First-principles data

crystal & space group & system & theory & hole mass (harmonic mean over directions) [m_e] \\
\hline
WMoSe$_2$Te$_2$ & P$\bar{6}$m2 & -0.75% biaxial strain in the (0001) plane & LDA & 0.536 \\
Sc$_2$O$_2$S & I4/mmm & - & r2SCAN & 0.642 \\